Computed values

formula; symmetry; functional; mean longitudinal polar phonon [meV]
germanium diiodide; P6₃mc, #186; r²SCAN+rVV10 and r²SCAN; 18
WCaON₂; P1, #1; DFT (r2SCAN); 69
ordered CuAlTe₁.₅S₀.₅; C2, #5; r²SCAN+rVV10 and r²SCAN; 39
B-type scandium oxide; -; DFT (r2SCAN); 78
Al₂Ca₅Sb₆; Pbam, #55; r²SCAN+rVV10 and r²SCAN; 25
Ba₉Ge₄O; I4/m, #87; DFT (r2SCAN); 16
Ga₄ZnAs₄S; R3m, #160; DFT (r2SCAN); 35
ordered Mg₀.₅Cd₀.₅S; Pna2₁, #33; DFT (r2SCAN); 41